| Formula | Space group | Case | Method | Remark | Result |
|---|---|---|---|---|---|
| periclase (MgO) | - | Pd-for-Mg substitution (Pd_Mg) | DFT-r2SCAN | the spin is unsure | local magnetic moment on the Pd atom in charge state 0, within its PAW sphere 1.31 μ_B; local magnetic moment on the Pd atom in charge state -1, within its PAW sphere 0.77 μ_B |
| the reaction SiI2N(C(CH3)(NCH(CH3)2))(CH(CH3)2)* → SiIN(C(CH3)(NCH(CH3)2))(CH(CH3)2)* + I* on Ni-terminated δ-Ni2Si(100) (axes b < a < c) | - | - | rev-vdW-DF2 | not checked against measurements | ΔE_r (each adsorbed species calculated separately) -1.25 eV |
| atomic H adsorbed on W(110), with half a layer of O in threefold hollows (2×1) | - | coverage of 0.88 nm⁻² | r²SCAN+rVV10 | - | Bader charge on the adsorbate (net, positive for electron loss) -0.43 e; ΔΦ_ads 0.03 eV; size of the Hirshfeld-partitioned spin moment on the adsorbed species 0.00 μ_B |
| amorphous phase of In-Ga-Zn-O with 3:1:2 cation stoichiometry | - | O atom (bonded to 3 In and 1 Zn at 2.06 to 2.34 Å), quenched sample no. 3, free of defects | HSE06 on r²SCAN geometries | such values missed their lab check; a learned potential made the glass | ¹⁷O quadrupole coupling C_Q (eQV_zz/h) -2.11 MHz |
| baddeleyite (ZrO2) | - | vacancy-F pair (Vac_O–F_O), charge 0, spin 1/2, on the O site with 4 Zr at a mean 2.21 Å and the O site with 3 Zr at a mean 2.09 Å, about C1 symmetry, nucleus: O with 3 Zr at 2.05 to 2.14 Å, 5.08 Å from the atom with the most spin | PBEsol on HSE06 geometries | - | ¹⁷O A_iso -3.17 MHz; ¹⁷O dipolar hyperfine coupling T (A∥ = a_iso + 2T) -0.64 MHz; C_Q(¹⁷O) -0.66 MHz; net spin within the atom's Voronoi cell 0.006 electrons |
| GaAs | F-43m | aluminum on a gallium site at an antiphase domain boundary lying on (110), after a lateral shift from the ideal structure, charge state 0 | r²SCAN (VASP) | - | relaxation volume far from the fault 0.0 Å3 |
| a-Al2O3 with a surface OH coverage of 7.2 per nm² | - | reaction MoCl5 → MoCl4* + Cl* at a full inhibitor layer of (dimethylamino)dimethyl(octyl)silane (bound by SiMe2(nOct)(NMe2) + H* → SiC10H23* + C2H7N; 2.7 per nm²), less one molecule per cell,, 10 Pa gas pressure, 1.11 nm² cell | transition-state theory on r²SCAN+rVV10 | not checked against measurements; energies may be too low, as the slab itself rearranged; from a constrained structure, not a true saddle; in the adsorbed product the ligand only bridges to the surface; one patch of a glass that a learned potential made; the product can fall back, so it assumes a further step that takes 1 s; the slab has a lower form; the top may be a constrained point on the way into the layer; with estimated vibrations | common logarithm of the net per-site reaction rate in s⁻¹ at 250 °C, competition from other reactions ignored -5.5; common logarithm of the net per-site reaction rate in s⁻¹ at 400 °C, competition from other reactions ignored -7.4; common logarithm of the net per-site reaction rate in s⁻¹ at 550 °C, competition from other reactions ignored -8.5 |
| reaction Al(Cp)* → Al* + (Cp)* on Al/Co-terminated CoAl(110) | - | - | harmonic transition-state theory on r²SCAN+rVV10//rev-vdW-DF2 | the same calculation in rev-vdW-DF2 missed its lab check on barriers; the slab's lower magnetic state isn't used | log10 k_fwd (s⁻¹) at 200 °C 1.1; log10 k_fwd (s⁻¹) at 300 °C 3.0; log10 k_fwd (s⁻¹) at 400 °C 4.3; log10 of the site-normalized backward rate constant in s⁻¹ at unit coverages, 300 °C 7.0; log10 of the fraction of gas-phase collisions with the surface that lead to reaction at 300 °C 0.0 |